Q: What does r²SCAN+U give for Ag2Cl9PuRb3 [C2/m]?
A: The volume is 30 Å³/atom.